Calculated properties

Calculations on the Ba₄In₂Te₂S₅(1 0 0) surface [P4/mbm, #127] (Ba (out of BaS₂) termination above Te, 2 S (out of BaS₂) and Ba₂In₂S) with r2SCAN+rVV10 yield a specific surface energy of 0.6 J/m2.